rev-vdW-DF2//r2SCAN+rVV10 run on bare (100) facet of CaO, reaction Ca* + WCl6(g) → [1 W in Ca's place, with 4 Cl adsorbed]* + CaCl2(g) at a top Ca atom (originally bonded to 5 O), simulation cell with a 1.37 nm² cross-section parallel to the surface (remark: not checked against measurements) finished: ΔE_conv = -4.92 eV
rev-vdW-DF2//r2SCAN+rVV10 run on clean m-ZrO2(-111), reaction Zr* + GeCl4(g) → [1 Ge in Zr's place]* + ZrCl4(g) at a top Zr atom (originally bonded to 6 O), simulation cell with a 1.33 nm² cross-section parallel to the surface (remark: not checked against measurements) finished: ΔE_conv = 2.24 eV
HSE06-D3(BJ)//r2SCAN+rVV10 run on bare rutile-phase SnO2(110) slab, reaction Sn* + 2 B(CH3)3(g) → [2 B in Sn's place, with 2 CH3 adsorbed]* + Sn(CH3)4(g) at a top Sn atom (originally bonded to 5 O), simulation cell with a 1.29 nm² cross-section parallel to the surface (remark: not checked against measurements; a state may be metastable; sensitive to the slab's thickness) finished: ΔE_conv = -3.51 eV
HSE06-D3(BJ)//r2SCAN+rVV10 run on bare (100) facet of CoO, reaction Co* + TaCl5(g) → [1 Ta in Co's place, with 3 Cl adsorbed]* + CoCl2(g) at a top Co atom (originally bonded to 5 O), simulation cell with a 1.42 nm² cross-section parallel to the surface (remark: not checked against measurements; a structure isn't fully relaxed) finished: ΔE_conv = -2.79 eV
ωB97M-V//r2SCAN+rVV10 run on a-SiO2 carrying 1.4 free OH nm⁻², reaction Si* + NbCl5(g) → [1 Nb in Si's place, with 1 Cl adsorbed]* + SiCl4(g) at a top Si atom (originally bonded to 4 O), simulation cell with a 1.45 nm² cross-section parallel to the surface (remark: not checked against measurements; a state may be metastable; one patch of a glass that a learned potential made; the site is in a strained three-membered ring; the surface is metastable, as it has a lower form) finished: ΔE_conv = -0.19 eV
RPBE//r2SCAN+rVV10 run on bare (01-12) surface of α-Fe2O3, reaction Fe* + SiF4(g) → [1 Si in Fe's place, with 1 F adsorbed]* + FeF3(g) at a top Fe atom (originally bonded to 5 O), simulation cell with a 1.35 nm² cross-section parallel to the surface (remark: not checked against measurements; a state may be metastable) finished: ΔE_conv = 2.37 eV